According to HSE06, chromium dioxide (R3m) has a theoretical minimum direct band gap of 1.899 eV.
At the PET-OMat-S (machine-learned potential) level, ScZr4TiGe4 (P4/m) (on the lattice of ScZr4TiSi4) shows an incompressibility of 137 GPa.
According to r²SCAN, In₄Ga₂P₅As (P3m1) has a formation energy of -0.37 eV/atom.
According to HSE12s, MgPt2 (Fd-3m) has an electronic density of states near the Fermi level (within about 0.2 eV) of 0.408 states/eV per atom.